{"formula": "tetragonal GaTi2HfB", "sg": "P4/mmm", "xc": "r2SCAN+SOC", "enthalpy of formation [eV per atom]": -0.5}
{"formula": "monoclinic MgNaCsO2", "sg": "C2/c", "xc": "MACE-MPA-0 (machine-learned potential)", "enthalpy of formation [eV per atom]": -1.8}
{"formula": "trigonal ordered CGe0.5Si0.5", "sg": "P3m1", "xc": "PET-MAD-S 1.6 (machine-learned potential)", "enthalpy of formation [eV per atom]": 0.7}
{"formula": "orthorhombic BaS3 (barium trisulfide)", "sg": "Aea2", "xc": "r2SCAN", "enthalpy of formation [eV per atom]": -1.3}
{"formula": "monoclinic SnBr2I2", "sg": "C2/c", "xc": "SevenNet-0+D3(BJ) (machine-learned potential)", "enthalpy of formation [eV per atom]": -0.8}
{"formula": "monoclinic ordered HfS1.5Se0.5", "sg": "Pm", "xc": "HSE06", "remark": "doubtful: it includes the strain energy of another functional's geometry", "enthalpy of formation [eV per atom]": -1.7}
{"formula": "tetragonal LiTi3", "sg": "P4/mmm", "xc": "r2SCAN", "enthalpy of formation [eV per atom]": 0.2}
{"formula": "tetragonal GaAl3Co4Ge4", "sg": "I4mm", "xc": "LAK", "remark": "doubtful: it includes the strain energy of another functional's geometry", "enthalpy of formation [eV per atom]": -0.1}
{"formula": "orthorhombic ZnSrBa2S4", "sg": "Cmmm", "xc": "LDA", "enthalpy of formation [eV per atom]": -1.8}
{"formula": "trigonal InLuY2Mg2", "sg": "P-3m1", "xc": "PBEsol", "enthalpy of formation [eV per atom]": -0.3}
{"formula": "tetragonal BiK2OF5", "sg": "I4mm", "xc": "r2SCAN", "enthalpy of formation [eV per atom]": -2.3}
{"formula": "tetragonal CaAgSbO4", "sg": "I-4", "xc": "r2SCAN", "enthalpy of formation [eV per atom]": -1.6}